First-principles data

formula; space group; system; functional; remark; result
Li4Be4AsP3; Imm2; -; GGA-PBEsol; -; static relative permittivity 23.6
Ti3Mg2; R-3m; -; EAM (force field); -; lowest zone-centre optic mode frequency (negative when imaginary) 153.6 1/cm
Ti3FeAl4; P4/mmm; in the unit cell of Mn3FeAl4; PET-OMat-S (machine-learned potential); doubtful: it relaxed to a cell whose proportions differ from the given one's by over 8%; lowest zone-centre optic mode frequency (negative when imaginary) 134.9 1/cm
ZrCuInAl; Pmmm; -; PET-MAD-S 1.6 (machine-learned potential); -; "G_Hill 59.89 GPa; modulus of elasticity (Hill average) 150.0 GPa; Hill-averaged Poisson ratio 0.253; longitudinal wave velocity of the polycrystalline aggregate 5.081 km/s; transverse elastic wave velocity in the polycrystal 2.923 km/s; elastic Debye temperature θ_D 371.8 K"
Al3Ga5C2O8; P1; -; DFT-LDA; -; heat of formation -1.87 eV atom⁻¹
CsAgAsCl6; C2; -; HSE; doubtful: the average over energy may be far from the value at the Fermi level itself, and can even change the other way; N(E) within ~0.2 eV of E_F 0.483 states/eV per atom
MoSiB4; Immm; -; r²SCAN; -; "N(E) within ~0.2 eV of E_F 0.249 states/eV per atom; Drude plasma energy ħω_p averaged over directions 6.256 eV; ⟨ρλ⟩ (orientational average) 10.06 10⁻¹⁶ Ω m²"
GaAl5P6; P3m1; -; GGA-PBEsol; without LO-TO splitting; highest phonon wavenumber at q = 0 (without LO–TO splitting) 476 1/cm
Zn2Sn2Bi3As; C2; -; r²SCAN; -; mean atomic volume 32.1 Å^3/atom
AgHg2BS4; I-4; -; PET-OMat-S (machine-learned potential); without LO-TO splitting; highest phonon wavenumber at q = 0 (without LO–TO splitting) 579 1/cm
ZrTi5Te4; Cmmm; -; optB88-vdW; doubtful: it includes the strain energy of another functional's geometry; heat of formation -0.53 eV atom⁻¹
SnPb3STeSe2; Pmm2; under uniaxial strain of -1% in the [100] direction; PET-OMat-S (machine-learned potential); -; lowest zone-centre optic mode frequency (negative when imaginary) -26.49 1/cm